formula & case & method & remark & result \\
\hline
HI(a) → H(a) + I(a) dissociation step on the Co(0001) facet & - & r2SCAN+rVV10//rev-vdW-DF2 & the same calculation in rev-vdW-DF2 missed its lab check; no saddle was found on the path & maximum energy along the proposed reaction path, relative to the adsorbed reactant 0.11 eV; energy of the highest point on the proposed path relative to the gas-phase reactant -0.59 eV \\
SiBr$_2$CH$_3$(a) → SiBrCH$_3$(a) + Br(a) step on the C49-TiSi$_2$(021) slab terminated by Si (bulk cell with a < c < b) & - & r2SCAN+rVV10//rev-vdW-DF2 & the same calculation in rev-vdW-DF2 missed its lab check; no saddle, as the path falls straight to the products & maximum energy along the proposed reaction path, relative to the adsorbed reactant 0.45 eV \\
the reaction BH* → B* + H* on Rh(211) & - & r2SCAN+rVV10//rev-vdW-DF2 & the same calculation in rev-vdW-DF2 missed its lab check; no saddle was found on the path; the slab's lower magnetic state isn't used & maximum energy along the proposed reaction path, relative to the adsorbed reactant 0.00 eV \\
the reaction AlI2* → AlI* + I* on Mo(321) & - & rev-vdW-DF2 & this method missed its lab check; a bond is so stretched that an adsorbate may be little more than its pieces; no saddle, as the path falls straight to the products; the top lies below the separated reactants or products & maximum energy along the proposed reaction path, relative to the adsorbed reactant -0.06 eV \\
surface decomposition of SiH$_2$Cl* to SiHCl* + H* on the Si termination of tetragonal-phase MoSi$_2$(112) & - & RPBE//rev-vdW-DF2 & no saddle, as the path falls straight to the products & maximum energy along the proposed reaction path, relative to the adsorbed reactant 0.60 eV \\
the reaction Ni(CH3CH(CH3)NCHCNCH(CH3)CH3)* → Ni* + CH3CH(CH3)NCHCNCH(CH3)CH3* on Si-terminated NiSi2(111) & - & rev-vdW-DF2 & this method missed its lab check; no saddle, as the path falls straight to the products & maximum energy along the proposed reaction path, relative to the adsorbed reactant 0.50 eV \\
conversion of Co(CH$_3$N(CH$_3$)CH$_2$CHN(CH$_3$)CH$_3$)Cl$_2$* to CoCl$_2$* plus CH$_3$N(CH$_3$)CH$_2$CHN(CH$_3$)CH$_3$* on the CoSi$_2$(111) slab terminated by silicon & - & optB88-vdW//rev-vdW-DF2 & the same calculation in rev-vdW-DF2 missed its lab check; a bond is so stretched that an adsorbate may be little more than its pieces; the barrier may be far too high, as the path may not begin at the reactant's lowest pose; no saddle was found on the path & maximum energy along the proposed reaction path, relative to the adsorbed reactant 0.64 eV \\
the reaction Ni(CH3N(CH2)CH2CH2N(CH3)CH3)Cl2* → NiCl2* + CH3N(CH2)CH2CH2N(CH3)CH3* on Ni/Si-terminated NiSi(111) & - & rev-vdW-DF2 & this method missed its lab check; the barrier may be far too high, as the path may not begin at the reactant's lowest pose; no saddle, as the path falls straight to the products & maximum energy along the proposed reaction path, relative to the adsorbed reactant 0.28 eV \\
reaction SiN(C(CH3)(NCH3))(CH3)* → Me-amd* + Si* on Co/Si-terminated CoSi(100) & Me-amd: N,N'-dimethylacetamidinate & r2SCAN+rVV10//rev-vdW-DF2 & the same calculation in rev-vdW-DF2 missed its lab check; no saddle, as the path falls straight to the products; the slab's lower magnetic state isn't used & maximum energy along the proposed reaction path, relative to the adsorbed reactant 0.08 eV \\
reaction Ir(cyclo[CCH2CH2CHCHCH2CH2CH])(EtCp)* → Ir(EtCp)* + cyclo[CCH2CH2CHCHCH2CH2CH]* on Ir(111) & - & optB88-vdW//rev-vdW-DF2 & the same calculation in rev-vdW-DF2 missed its lab check; no saddle was found on the path & maximum energy along the proposed reaction path, relative to the adsorbed reactant 1.33 eV \\
elementary step *Hf(NH)Cl$_3$ → *Hf(HCl)NCl$_2$ on the Hf/N-terminated (100) surface of HfN & - & optB88-vdW//rev-vdW-DF2 & the same calculation in rev-vdW-DF2 missed its lab check; the program warned about an electronic state; probably too high; no saddle, and the path may rise further & maximum energy along the proposed reaction path, relative to the adsorbed reactant 3.18 eV \\
bond scission of adsorbed WOCl$_4$ that gives WOCl$_3$* and Cl* on tungsten (110) & - & RPBE//rev-vdW-DF2 & it probably has a faster way to split; no saddle, as the path falls straight to the products; the top lies below the separated reactants or products & maximum energy along the proposed reaction path, relative to the adsorbed reactant -0.11 eV; energy of the highest point on the proposed path relative to the gas-phase reactant -2.81 eV \\